| Crystal | Functional | Log10 of the contact resistivity in Ω cm² |
|---|---|---|
| In substituting for Si in plane 2 (site 1, 4 Si neighbors) at the a-Ti₀.₃₃Si₀.₆₇/Si interface, sample 3 | a tunnelling model on r²SCAN (VASP, relaxed) | -9.13 |